Formula	Symmetry	System	Method	Remark	Result	measured
bare InP(110)	-	surface In atom (bonded to 3 P, and to F of the adsorbate; 0.3 Å below the adsorbate-free surface's top heavy atom) beside reacted XeF2 (split into Xe (with no bond to the surface), F (on P) and F (on In)), coverage 0.68 per nm²	r2SCAN ΔSCF on r2SCAN+rVV10 geometries	its lab check passed, but had no case like this; its calibration, in a metal, may not carry over; other products may be lower	EB(In 3d5/2) (adsorbate-free surface E_vac = 0, calibrated to one experimental line) 449.02 eV	-
the reaction Ir(acac)3* → Ir(acac)2* + acac* on Ir(211)	-	acac: acetylacetonate	rev-vdW-DF2	DFT didn't follow the whole path	d(Ir–O) at the transition state for the bond being cleaved 2.03 angstrom; ν‡ (magnitude of the imaginary frequency, fixed slab) 93 cm⁻¹; q_Bader(ads) at the TS -0.06 e; ΔE_ZPE‡ for the forward reaction -0.08 eV	-
reaction Ru(C6H6)(chd)* → Ru(cyclo[CCHCHCHCHCH])(chd)* + H* on Ru(0001) precovered with 3.8 NH per nm²	-	1.59 nm² cell, chd: 1,3-cyclohexadiene	harmonic transition-state theory on optB88-vdW//rev-vdW-DF2	the same calculation in rev-vdW-DF2 missed its lab check on clean surfaces' barriers; may be too fast, as any rise to the separated fragments isn't counted	log10 kf(200 °C) in s⁻¹ 6.3; log10 kf(300 °C) in s⁻¹ 7.5; log10 kf(400 °C) in s⁻¹ 8.3	-
Mo(NtBu)2(NMe2)2 adsorbed on Si0.5Ge0.5(100)-(2×1), with one H on each dimer atom	-	coverage 0.41 × 10¹⁴ cm⁻², molecular state	rev-vdW-DF2//r2SCAN+rVV10	not checked against measurements; one random arrangement of the alloy	adsorption energy, negative when adsorption is favourable -0.63 eV	-
the gas-phase dissociative electron attachment e⁻ + dmae → (CH3)2NCH2CH2⁻ + O	-	parent molecule: 2-dimethylaminoethoxyl radical	CCSD(T)//ωB97X-D3(BJ)	not checked against measurements	reaction threshold energy from thermochemistry at 0 K 3.65 eV	-
gas-phase InH(NH2)⁺ production via e⁻ + InH(NH2)2 → InH(NH2)⁺ + NH2 + 2e⁻	-	-	CCSD(T)//ωB97X-D3(BJ)	not checked against measurements; a structure keeps a stray imaginary mode	reaction threshold energy from thermochemistry at 0 K 9.86 eV	-
non-polar orthorhombic (Pbcn) Hf0.5Zr0.5O2 with Ge on 18.8% of the cation sites	-	stress-free, one quasi-random Hf13Zr13Ge6O64 cell	r2SCAN+rVV10	not checked against measurements	short lattice constant of the pseudocubic cell 4.940 angstrom; intermediate pseudocubic lattice constant 5.047 angstrom; longest pseudocubic lattice parameter 5.379 angstrom	-
amorphous InGaZnO4 of low density (5.53 g/cm³)	-	Ga atom (bonded to 4 O; 3.91 Å from the defect) at an O vacancy (charge +2; the missing O was bonded to 2 In and 1 Ga; nearest metals In at 2.1 Å, In at 2.5 Å, Ga at 2.6 Å, Ga at 3.2 Å and Zn at 3.6 Å)	r2SCAN	such values missed their lab check; a learned potential made the glass; includes a lasting rearrangement of the glass	quadrupole interaction constant C_Q of the ⁷¹Ga nucleus -24.3 MHz; η (EFG) 0.36	-
gaseous SiH2(SiMe3)	-	name: dihydrido(trimethylsilyl)silicon	B2GP-PLYP-D3(BJ)//ωB97X-D3(BJ)	-	adiabatic ionization energy (AIE) 7.00 eV	-
H-precovered Si0.25Ge0.75(001)-(2×1), reaction site excepted, under −3.0% epitaxial strain to match Si	-	reaction Cl* + H* → HCl(g) (recombinative desorption) at the two atoms of one dimer (Si-Cl and Si-H), A = 2.36 nm² per surface cell	HSE06-D3(BJ)//r2SCAN+rVV10	r2SCAN+rVV10 missed its lab check on barriers; no saddle was found; one random arrangement of the alloy	Ea 2.98 eV	-
elemental silicon (Si)	-	In(Si)-Zn(Si) pair, charge 0, spin 1/2, about Cs symmetry, nucleus: In with 3 Si at 2.52 to 2.54 Å and 1 Zn at 2.89 Å, part of the defect, 3.94 Å from the atom with the most spin	DD-PBE0 on HSE06 geometries	the cell is far too small for this state	Voronoi spin population of the atom 0.019 electrons	-
amorphous In-Ga-Zn oxide (In:Ga:Zn = 2:1:2)	-	Ga atom (bonded to 4 O at 1.82 to 1.86 Å), defect-free, quenched sample 2	r2SCAN	such values missed their lab check; a learned potential made the glass	quadrupole interaction constant C_Q of the ⁷¹Ga nucleus 12.0 MHz; η (EFG) 0.59	-
platinum monosilicide (PtSi)	Pnma, no. 62	(111)-oriented surface, outer planes as cut: Si/Pt/Pt/Si at depths of 0.0/0.8/1.1/1.9 Å, axes: 5.7 × 3.6 × 6.0 Å	r2SCAN+rVV10//rev-vdW-DF2	not checked against measurements; the surface reconstructs far from this termination	work function φ 5.0 eV	PtSi (Pnma): work function 5.4 eV (300 K)
SiH3(NEt2) adsorbed on bare α-Al2O3(0001)	-	coverage 0.73 per nm², reacted: split into SiC4H12N (on Al and O) and H (on Al), 1 Si-H bond opened	HSE06-D3//r2SCAN+rVV10	not checked against measurements; other products may be lower	adsorption energy with surface reaction, referenced to the gas-phase molecule (exothermic negative) -2.78 eV	-
Ru vacancy defect on the CsCl-type RuSi(110) surface terminated by both Ru and Si atoms	-	ideal bulk-truncated surface	r2SCAN + transition-state theory with r2SCAN vibrations	this method missed its lab check on pure metals' adatoms	base-10 logarithm of the defect diffusion coefficient (cm²/s) across [001] at 300 °C -29.6; log10 of the mass-transfer surface diffusivity δs·Ds in cm^3/s across [001] at 100 °C, stoichiometric composition -55.7; log10 of the mass-transfer surface diffusivity δs·Ds in cm^3/s across [001] at 300 °C, stoichiometric composition -39.4; log10 of the mass-transfer surface diffusivity δs·Ds in cm^3/s across [001] at 400 °C, stoichiometric composition -34.8	-
PSG with a 1:8 P:Si atomic ratio (modeled as Si32P4O74)	-	one HF molecule, min.-energy site, 1 cell, d(center–nearest atom) = 2.25 Å in pristine glass, min. contact d(H···O) = 1.48 Å	PBE0-D3(BJ) on r2SCAN+rVV10 geometries	not checked against measurements; the glass is a bond-switching model	incorporation energy E_inc (free-gas reference, negative means bound) -0.66 eV	-
C	Fd-3m	F on C's site, charge +1, no free-carrier scattering, 1e20 defects/cm³	r2SCAN + T-matrix and Boltzmann transport	this method missed its lab check on dopants that give free carriers	κ_lat at room temperature with the defects modeled as pure mass disorder 1620 W m-1 K-1; lattice thermal conductivity κL at room temperature including only the force-constant perturbation of the defect 661 W m-1 K-1	-
H2O adsorbed on bare AlN(10-10)	-	coverage 1.08 per nm², reacted: split into OH (on Al) and H (on N), 1 O-H bond opened	ωB97M-V//r2SCAN+rVV10	not checked against measurements	adsorption energy with surface reaction, referenced to the gas-phase molecule (exothermic negative) -3.13 eV	-
Y_Mo in free-standing monolayer 2H-MoS2	-	-	r2SCAN+rVV10 with spin–orbit coupling	such values missed their lab check	E(0/1+) - E_VBM -0.20 eV; E_CBM - E(0/1+) 1.93 eV; position of the +1/0 defect transition level relative to E_vac -6.32 eV; E(1-/0) - E_VBM 0.71 eV; E_CBM - E(1-/0) 1.02 eV; position of the 0/-1 defect transition level relative to E_vac -5.41 eV	-
single Ga atom on suspended single-layer 1H-MoSe2 with one V_Se in the top face	-	adsorbed state for incidence from below	r2SCAN+rVV10	-	Bader charge of Ga 0.59 e; Hirshfeld atomic spin moment, Ga 0.00 μB; total magnetic moment 1 μB; distance of closest approach between Ga and Se atoms 2.71 angstrom	-
elementary step *CuH → *Cu + *H on the Al-terminated (001) surface of θ-phase CuAl2	-	-	rev-vdW-DF2	the surface itself rearranges	d(Cu–H) at the transition state for the bond being cleaved 2.33 angstrom; ν‡ (magnitude of the imaginary frequency, fixed slab) 423 cm⁻¹; q_Bader(ads) at the TS -1.56 e; ΔE_ZPE‡ for the forward reaction -0.04 eV	-
isolated neutral K–Hf atom pair	-	lowest state found, referenced to the free atoms	scalar-relativistic ωB97M-V	not checked against measurements; lacks spin-orbit coupling, which matters here	interaction energy ΔE_int at 1 Å 145.0 eV; interaction energy ΔE_int at 1.1 Å 95.92 eV; interaction energy ΔE_int at 1.2 Å 64.77 eV; interaction energy ΔE_int at 1.3 Å 44.55 eV; interaction energy ΔE_int at 1.4 Å 31.04 eV; interaction energy ΔE_int at 1.5 Å 21.61 eV	-
slab model of the tetragonal ZrO2 (112) surface (P42/nmc, free-standing, 10 cation layers)	-	Miller indices referred to a 3.6 × 3.6 × 5.2 Å cell, clean surface	r2SCAN+rVV10	not checked against measurements	mean cation–anion bond length in cation layer 1 (numbered from the surface, average of the two faces) 2.090 angstrom; mean cation–anion bond length in cation layer 2 (numbered from the surface, average of the two faces) 2.116 angstrom; mean cation–anion bond length in cation layer 3 (numbered from the surface, average of the two faces) 2.165 angstrom; mean cation–anion bond length in cation layer 4 (numbered from the surface, average of the two faces) 2.143 angstrom; mean cation–anion bond length in cation layer 5 (numbered from the surface, average of the two faces) 2.160 angstrom	-
non-crystalline SiO2 with 1 mol of OH per 6 mol of Si (simulation cell Si36O75H6)	-	reaction Si-O + HF → Si-F + H-O of one molecule with one Si-O bond, for one 1.61 Å Si–O bond chosen for its low-energy transition state, attacked Si coordinated by 4 O, leaving O by 2 Si, Si–O–Si angle 130°	r2SCAN on r2SCAN+rVV10 geometries	barely checked against measurements; the glass is a bond-switching model; probably about 0.2 eV too low, to judge by coupled cluster on molecules; the attacked bond doesn't fully break	energy of the transition state with respect to the separated reactants (free molecule and glass) 0.58 eV; activation energy relative to the molecule's lowest-energy state next to the bond 0.97 eV	-